First-principles data

HfNb3O6 [R-3], La substitutional on Hf (LaHf), 1 in 4; SevenNet-l3i5 (machine-learned potential); substitution energy 0.82 eV
Co3CuNbTa [R3m], W substitutional on Ta (WTa), 1 in 4; PBEsol; substitution energy 0.71 eV